DFT results

DFT-PBEsol run on Ca2In2O5 in I4/mmm (remark: without LO-TO splitting) finished: highest Γ-point phonon frequency = 910 cm⁻¹